crystal; symmetry; system; theory; remark; result; lab value
monoclinic GePb5C2; Pm; -; HSE06 hybrid DFT; doubtful: it includes the strain energy of another functional's geometry; E_f 0.6 eV/atom; -
RbZnCoH6; P312; -; DFT-LDA; -; E_f -0.3 eV/atom; -
orthorhombic Zr4CrCN4; Imm2; -; N12; -; "near-Fermi-level density of states (DOS, window half-width ≈ 0.2 eV) 0.343 states/eV per atom; spin polarization near EF -6.04 %; maximum spin magnetic moment on a single atom 2.070 μ_B"; -
rhombohedral nickel oxide (NiO); R-3m; uniaxial strain ∥ [1-100]: +1.5%, transverse dimensions constant; PBEsol+SOC; -; "maximum spin magnetic moment on a single atom 1.271 μ_B; magnitude of the largest atomic orbital magnetic moment 0.125 μ_B"; unstrained NiO (rhombohedral, R-3m): ordered moment = 2 μB (for Ni, neutron diffraction)
tetragonal CrMnPt4Al2; P4/mmm; -; SevenNet-l3i5 (machine-learned potential); not the ground state; "Voigt–Reuss–Hill shear modulus 44.20 GPa; Hill-averaged Young's modulus 122.9 GPa; elastic stiffness constant C11 218.1 GPa; elastic stiffness constant C12 154.9 GPa; elastic stiffness constant C13 172.1 GPa; elastic stiffness constant C33 278.2 GPa"; -
tetragonal Ba2LuWO6; P4/mmm; -1% axial strain in the [100] direction; DFT (PBEsol); -; average volume per atom 14 Å³ per atom; -
monoclinic SbGaCl6; C2; -; TM; -; "strong-absorption edge at α = 10 × 10⁴ cm⁻¹ 3.341 eV; R at 589 nm 14.75 %; refractive index n (λ = 589 nm) 2.247; extinction coefficient at 589 nm 0.000; refractive index n (λ = 193 nm) 1.371; extinction coefficient at 193 nm 1.091"; -
rhombohedral Mg2LaTaO6; R-3; under 2.5 GPa pressure; r2SCAN meta-GGA; -; average volume per atom 13 Å³ per atom; -